{"compound": "the reaction AlH(CH3)2* → Al(CH3)2* + H* on Al/Ni-terminated NiAl(110) precovered with 3.7 (Cp) per nm²", "system": "1.64 nm² cell", "method": "harmonic transition-state theory on RPBE//rev-vdW-DF2", "remark": "the layer rearranges into a higher form than its reference, and a lower one may exist; any barrier to entering the layer is left out", "log10 of the reactive uptake coefficient at 300 °C, excluding site blocking by the layer": -5.6}
{"compound": "cation-codoped polar orthorhombic ZrO2 containing La (6.25% of cation sites) and W (3.12% of cation sites)", "system": "stress-free, one quasi-random Zr29La2WO64 cell, uniform polarization reversal with oxygen crossing the cation planes, through Pbcm", "method": "r2SCAN+rVV10", "volume per cation site at the transition state [Å3]": 33.80, "theoretical energy band gap (at the transition state) [eV]": 2.91}
{"compound": "monoclinic ZrO2", "system": "carbon-on-oxygen substitution paired with a titanium-on-zirconium substitution, charge -1, spin 1/2, on the O site with 4 Zr at a mean 2.21 Å, about C1 symmetry, nucleus: Zr with 6 O at 2.04 to 2.32 Å and 1 C at 2.26 Å, 2.26 Å from the atom with the most spin", "method": "DFT-HSE06", "remark": "this charge is never the stable one", "∫(ρ↑ − ρ↓) dV over the atom's Voronoi cell [electrons]": 0.028, "s-orbital spin population in the atom's PAW sphere [electrons]": 0.004, "N_p↑ − N_p↓ in the atom's PAW sphere [electrons]": 0.002, "N_d↑ − N_d↓ in the atom's PAW sphere [electrons]": 0.012, "f-orbital spin population in the atom's PAW sphere [electrons]": 0.001}
{"compound": "tetragonal (P42/nmc) HfO2 co-doped with 3.12 at.% Ca and 3.12 at.% Mo (cation basis)", "system": "stress-free, one quasi-random Hf30CaMoO64 cell", "method": "r2SCAN+rVV10", "effective coordination number of calcium": 7.7, "mean bond distance of Ca to its bonded neighbours [Å]": 2.344, "effective coordination number of hafnium": 6.5, "mean bond distance of Hf to its bonded neighbours [Å]": 2.132, "effective coordination number of molybdenum": 4.0, "mean bond distance of Mo to its bonded neighbours [Å]": 1.795}